crystal; space group; method; elastic stiffness constant C66 [GPa]
Pd5SbSe2; #139; r2SCAN+rVV10; 13.5